Computed values

GGA-PBE run on SnGe11 [No. 156], bismuth on the germanium site (Bi_Ge) (site 10 of 11), 1/44 substitution finished: unit cell dimension a = 4.172 Å, unit cell dimension c = 20.31 Å, average distance from the impurity site to the 4 nearest atoms = 2.752 Å, relative change in volume per atom = 2.015 %
GGA-PBE run on Li8SnWO8 [No. 2] finished: crystallographic density Dx = 4.057 g/cc, avg. NN distance rNN = 1.898 Å, unit cell dimension a = 5.705 Å, lattice parameter b = 5.709 Å, unit cell dimension c = 6.695 Å, mean separation ⟨d⟩ between tungsten and its 4 closest neighbors = 1.896 Å